According to r2SCAN, YFe2 [I41/amd] has a 4d orbital population per Y atom (occupied states) of 2.4, an E<sub>F</sub>-referenced center of mass of the occupied Y 4d partial DOS of -1.73 eV, a 3d orbital population per Fe atom (occupied states) of 6.8 and an E<sub>F</sub>-referenced center of mass of the occupied Fe 3d partial DOS of -2.05 eV.
At the r2SCAN level, Ta<sub>3</sub>W<sub>4</sub>Mo<sub>2</sub> [P-3m1, No. 164] shows a 5d orbital population per Ta atom (occupied states) of 4.0, an E<sub>F</sub>-referenced center of mass of the occupied Ta 5d partial DOS of -2.26 eV, a 5d orbital population per W atom (occupied states) of 4.9, an E<sub>F</sub>-referenced center of mass of the occupied W 5d partial DOS of -2.41 eV, a 4d orbital population per Mo atom (occupied states) of 5.2 and an E<sub>F</sub>-referenced center of mass of the occupied Mo 4d partial DOS of -2.57 eV.
At the r2SCAN+rVV10 level, Li<sub>2</sub>TlI<sub>2</sub>Br [P-4m2, No. 115] shows a 6s orbital population per Tl atom (occupied states) of 2.0, a VBM-referenced center of mass of the occupied Tl 6s partial DOS of -3.92 eV, a 6p orbital population per Tl atom (occupied states) of 0.9, a 5p orbital population per I atom (occupied states) of 5.5, a VBM-referenced center of mass of the occupied I 5p partial DOS of -1.17 eV and a 4p orbital population per Br atom (occupied states) of 5.7.
At the r2SCAN level, La<sub>2</sub>Ni<sub>4</sub>AlP<sub>3</sub> [P-4m2, No. 115] shows a 5d orbital population per La atom (occupied states) of 2.4, an E<sub>F</sub>-referenced center of mass of the occupied La 5d partial DOS of -3.12 eV, a 4f orbital population per La atom (occupied states) of 0.2, an E<sub>F</sub>-referenced center of mass of the occupied La 4f partial DOS of -2.11 eV, a 3d orbital population per Ni atom (occupied states) of 8.9 and an E<sub>F</sub>-referenced center of mass of the occupied Ni 3d partial DOS of -2.15 eV.
According to r2SCAN, BaMg<sub>2</sub>AgGe [I4mm, No. 107] has a 5p orbital population per Ba atom (occupied states) of 6.0, an E<sub>F</sub>-referenced center of mass of the occupied Ba 5p partial DOS of -13.72 eV, a 4d orbital population per Ag atom (occupied states) of 9.9, an E<sub>F</sub>-referenced center of mass of the occupied Ag 4d partial DOS of -5.06 eV, a 4s orbital population per Ge atom (occupied states) of 1.8 and an E<sub>F</sub>-referenced center of mass of the occupied Ge 4s partial DOS of -8.07 eV.
At the r2SCAN level, InGeTaO6 [P-31c] shows a 4p orbital population per Ge atom (occupied states) of 0.9, a VBM-referenced center of mass of the occupied Ge 4p partial DOS of -4.35 eV, a 5d orbital population per Ta atom (occupied states) of 2.2, a VBM-referenced center of mass of the occupied Ta 5d partial DOS of -3.52 eV, a 2p orbital population per O atom (occupied states) of 4.9 and a VBM-referenced center of mass of the occupied O 2p partial DOS of -2.25 eV.
At the r2SCAN+U level, LaNp2O6 [P-1] shows a 5d orbital population per La atom (occupied states) of 1.1, a VBM-referenced center of mass of the occupied La 5d partial DOS of -3.53 eV, a 4f orbital population per La atom (occupied states) of 0.2, a VBM-referenced center of mass of the occupied La 4f partial DOS of -2.42 eV, a 6d orbital population per Np atom (occupied states) of 1.4 and a VBM-referenced center of mass of the occupied Np 6d partial DOS of -4.23 eV.
At the r2SCAN level, CeRhGe [Pnma, No. 62] shows a 5d orbital population per Ce atom (occupied states) of 2.3, an E<sub>F</sub>-referenced center of mass of the occupied Ce 5d partial DOS of -2.59 eV, a 4f orbital population per Ce atom (occupied states) of 1.1, an E<sub>F</sub>-referenced center of mass of the occupied Ce 4f partial DOS of -0.52 eV, a 4d orbital population per Rh atom (occupied states) of 8.3 and an E<sub>F</sub>-referenced center of mass of the occupied Rh 4d partial DOS of -2.63 eV.
According to r2SCAN, Ag<sub>4</sub>InP<sub>10</sub> [R3m, No. 160] has a 4d orbital population per Ag atom (occupied states) of 9.8, an E<sub>F</sub>-referenced center of mass of the occupied Ag 4d partial DOS of -4.29 eV, a 5s orbital population per In atom (occupied states) of 1.3, an E<sub>F</sub>-referenced center of mass of the occupied In 5s partial DOS of -5.25 eV, a 5p orbital population per In atom (occupied states) of 1.9 and an E<sub>F</sub>-referenced center of mass of the occupied In 5p partial DOS of -3.37 eV.
At the r2SCAN level, Ca<sub>3</sub>Dy<sub>2</sub>UN<sub>6</sub> [C2/m, No. 12] shows a 5d orbital population per Dy atom (occupied states) of 1.6, a VBM-referenced center of mass of the occupied Dy 5d partial DOS of -1.74 eV, a 6d orbital population per U atom (occupied states) of 2.0, a VBM-referenced center of mass of the occupied U 6d partial DOS of -2.29 eV, a 5f orbital population per U atom (occupied states) of 2.6 and a VBM-referenced center of mass of the occupied U 5f partial DOS of -0.97 eV.
At the r2SCAN level, LaTaO4 [Cmc21] shows a 2p orbital population per O atom (occupied states) of 4.8 and a VBM-referenced center of mass of the occupied O 2p partial DOS of -1.96 eV.
According to r2SCAN+rVV10, Tl<sub>3</sub>HoSb<sub>2</sub>Se<sub>6</sub> [C2/m, No. 12] has a 6s orbital population per Tl atom (occupied states) of 1.9, a VBM-referenced center of mass of the occupied Tl 6s partial DOS of -4.75 eV, a 6p orbital population per Tl atom (occupied states) of 1.0, a 5d orbital population per Ho atom (occupied states) of 1.8, a 5s orbital population per Sb atom (occupied states) of 1.9 and a VBM-referenced center of mass of the occupied Sb 5s partial DOS of -8.18 eV.
At the r2SCAN level, SnP<sub>4</sub> [P2<sub>1</sub>/c, No. 14] shows a 5s orbital population per Sn atom (occupied states) of 1.8, an E<sub>F</sub>-referenced center of mass of the occupied Sn 5s partial DOS of -6.69 eV, a 5p orbital population per Sn atom (occupied states) of 1.9, an E<sub>F</sub>-referenced center of mass of the occupied Sn 5p partial DOS of -4.73 eV, a 3p orbital population per P atom (occupied states) of 3.4 and an E<sub>F</sub>-referenced center of mass of the occupied P 3p partial DOS of -5.21 eV.
At the r2SCAN level, Ba<sub>3</sub>ReO<sub>5</sub>Cl<sub>2</sub> [Cmcm, No. 63] shows a 5p orbital population per Ba atom (occupied states) of 5.9, a VBM-referenced center of mass of the occupied Ba 5p partial DOS of -13.09 eV, a 5d orbital population per Re atom (occupied states) of 4.1, a VBM-referenced center of mass of the occupied Re 5d partial DOS of -6.35 eV, a 2p orbital population per O atom (occupied states) of 4.9 and a VBM-referenced center of mass of the occupied O 2p partial DOS of -4.55 eV.
According to r2SCAN, Co<sub>2</sub>Ge<sub>3</sub> [C2/c, No. 15] has a 3d orbital population per Co atom (occupied states) of 8.0, an E<sub>F</sub>-referenced center of mass of the occupied Co 3d partial DOS of -2.18 eV, a 4s orbital population per Ge atom (occupied states) of 1.5, an E<sub>F</sub>-referenced center of mass of the occupied Ge 4s partial DOS of -8.83 eV, a 4p orbital population per Ge atom (occupied states) of 2.6 and an E<sub>F</sub>-referenced center of mass of the occupied Ge 4p partial DOS of -3.88 eV.
At the r2SCAN level, CuNiPtS<sub>4</sub> [Imma, No. 74] shows a 3p orbital population per S atom (occupied states) of 4.6 and an E<sub>F</sub>-referenced center of mass of the occupied S 3p partial DOS of -4.14 eV.
At the r2SCAN level, BaPd<sub>12</sub>Ge<sub>6</sub> [R-3m, No. 166] shows a 5p orbital population per Ba atom (occupied states) of 6.0, an E<sub>F</sub>-referenced center of mass of the occupied Ba 5p partial DOS of -13.84 eV, a 4d orbital population per Pd atom (occupied states) of 9.3, an E<sub>F</sub>-referenced center of mass of the occupied Pd 4d partial DOS of -3.37 eV, a 4s orbital population per Ge atom (occupied states) of 1.4 and an E<sub>F</sub>-referenced center of mass of the occupied Ge 4s partial DOS of -9.44 eV.
At the r2SCAN level, CsBe<sub>2</sub>(BO<sub>3</sub>)F<sub>2</sub> [R32, No. 155] shows a 2p orbital population per F atom (occupied states) of 5.7 and a VBM-referenced center of mass of the occupied F 2p partial DOS of -1.87 eV.
According to r2SCAN, Ti<sub>2</sub>W [P2<sub>1</sub>/m, No. 11] has a 3d orbital population per Ti atom (occupied states) of 2.9, an E<sub>F</sub>-referenced center of mass of the occupied Ti 3d partial DOS of -1.26 eV, a 5d orbital population per W atom (occupied states) of 5.1 and an E<sub>F</sub>-referenced center of mass of the occupied W 5d partial DOS of -2.06 eV.
According to r2SCAN+rVV10, TiNbSe<sub>4</sub> [P2/m, No. 10] has a 3d orbital population per Ti atom (occupied states) of 2.7, an E<sub>F</sub>-referenced center of mass of the occupied Ti 3d partial DOS of -2.96 eV, a 4d orbital population per Nb atom (occupied states) of 4.0, a 4p orbital population per Se atom (occupied states) of 4.4 and an E<sub>F</sub>-referenced center of mass of the occupied Se 4p partial DOS of -3.32 eV.
According to r2SCAN, La<sub>2</sub>Ni<sub>4</sub>AgSn<sub>3</sub> [P-4m2, No. 115] has a 5d orbital population per La atom (occupied states) of 2.2, an E<sub>F</sub>-referenced center of mass of the occupied La 5d partial DOS of -2.32 eV, a 4f orbital population per La atom (occupied states) of 0.2, an E<sub>F</sub>-referenced center of mass of the occupied La 4f partial DOS of -1.59 eV, a 3d orbital population per Ni atom (occupied states) of 8.9 and an E<sub>F</sub>-referenced center of mass of the occupied Ni 3d partial DOS of -1.56 eV.
According to r2SCAN+rVV10, Na4HgI4 [I4/m] has a 5d orbital population per Hg atom (occupied states) of 10, a VBM-referenced center of mass of the occupied Hg 5d partial DOS of -4.63 eV, a 5p orbital population per I atom (occupied states) of 5.7 and a VBM-referenced center of mass of the occupied I 5p partial DOS of -0.78 eV.
According to r2SCAN, CaLa<sub>3</sub>Ni [C2/m, No. 12] has a 5d orbital population per La atom (occupied states) of 2.4, an E<sub>F</sub>-referenced center of mass of the occupied La 5d partial DOS of -1.15 eV, a 4f orbital population per La atom (occupied states) of 0.1, an E<sub>F</sub>-referenced center of mass of the occupied La 4f partial DOS of -1.12 eV, a 3d orbital population per Ni atom (occupied states) of 8.8 and an E<sub>F</sub>-referenced center of mass of the occupied Ni 3d partial DOS of -2.06 eV.
At the r2SCAN level, La<sub>5</sub>Ru<sub>3</sub>Ge<sub>2</sub> [I2<sub>1</sub>3, No. 199] shows a 4s orbital population per Ge atom (occupied states) of 1.4, an E<sub>F</sub>-referenced center of mass of the occupied Ge 4s partial DOS of -8.77 eV, a 4p orbital population per Ge atom (occupied states) of 2.8 and an E<sub>F</sub>-referenced center of mass of the occupied Ge 4p partial DOS of -2.78 eV.
According to r2SCAN+rVV10, C<sub>16</sub>H<sub>14</sub>N<sub>3</sub>O<sub>4</sub>Re [P2<sub>1</sub>, No. 4] has a 2p orbital population per C atom (occupied states) of 2.6, a VBM-referenced center of mass of the occupied C 2p partial DOS of -5.86 eV, a 2p orbital population per O atom (occupied states) of 4.5 and a VBM-referenced center of mass of the occupied O 2p partial DOS of -5.73 eV.
According to r2SCAN+rVV10, Cs<sub>4</sub>PaO<sub>5</sub> [I4, No. 79] has a 2p orbital population per O atom (occupied states) of 4.8 and an E<sub>F</sub>-referenced center of mass of the occupied O 2p partial DOS of -1.69 eV.
At the r2SCAN level, HfTiGe [I4/mmm, No. 139] shows a 5d orbital population per Hf atom (occupied states) of 3.1, an E<sub>F</sub>-referenced center of mass of the occupied Hf 5d partial DOS of -1.98 eV, a 3d orbital population per Ti atom (occupied states) of 2.9, an E<sub>F</sub>-referenced center of mass of the occupied Ti 3d partial DOS of -1.57 eV, a 4s orbital population per Ge atom (occupied states) of 1.3 and an E<sub>F</sub>-referenced center of mass of the occupied Ge 4s partial DOS of -9.20 eV.
According to r2SCAN, Ba<sub>3</sub>In<sub>3</sub>Sn<sub>8</sub> [Immm, No. 71] has a 5s orbital population per Sn atom (occupied states) of 1.6, an E<sub>F</sub>-referenced center of mass of the occupied Sn 5s partial DOS of -7.06 eV, a 5p orbital population per Sn atom (occupied states) of 2.7 and an E<sub>F</sub>-referenced center of mass of the occupied Sn 5p partial DOS of -2.89 eV.
According to r2SCAN+U, SrBi<sub>4</sub>Fe<sub>5</sub>O<sub>15</sub> [P1, No. 1] has a 2p orbital population per O atom (occupied states) of 5.1 and a VBM-referenced center of mass of the occupied O 2p partial DOS of -2.53 eV.
According to r2SCAN, Al [P4<sub>1</sub>32, No. 213] has a 3p orbital population per Al atom (occupied states) of 2.0 and an E<sub>F</sub>-referenced center of mass of the occupied Al 3p partial DOS of -4.50 eV.
According to r2SCAN+U, WSb<sub>3</sub>(PO<sub>4</sub>)<sub>6</sub> [R3, No. 146] has a 5d orbital population per W atom (occupied states) of 3.0, a VBM-referenced center of mass of the occupied W 5d partial DOS of -7.45 eV, a 5s orbital population per Sb atom (occupied states) of 1.3, a VBM-referenced center of mass of the occupied Sb 5s partial DOS of -7.81 eV, a 5p orbital population per Sb atom (occupied states) of 1.2 and a VBM-referenced center of mass of the occupied Sb 5p partial DOS of -7.67 eV.
At the r2SCAN level, ScTiAs [I4/mmm, No. 139] shows a 3d orbital population per Sc atom (occupied states) of 2.0, an E<sub>F</sub>-referenced center of mass of the occupied Sc 3d partial DOS of -1.82 eV, a 3d orbital population per Ti atom (occupied states) of 3.0, an E<sub>F</sub>-referenced center of mass of the occupied Ti 3d partial DOS of -1.55 eV, a 4s orbital population per As atom (occupied states) of 1.5 and an E<sub>F</sub>-referenced center of mass of the occupied As 4s partial DOS of -11.72 eV.